First-principles data

According to LDA, Ti6Ge2Si (P-62m) has a density of states within about 0.2 eV of the Fermi energy of 0.588 states/eV per atom.